First-principles data

Sb point defect in the GaN host / VASP (PBE) / trap energy measured from the top of the valence band: 0.7222 eV / hole-capture barrier energy: 0.221 eV / emission energy: 2.31 eV / electron capture coefficient (radiative): 2.98 10⁻¹³ cm³/s
Sr in 5 nm of Ga19In17N36 / HSE06 with charge correction, with the valence edge from PBE+U shifted to HSE06 / trap energy measured from the top of the valence band: 0.7970 eV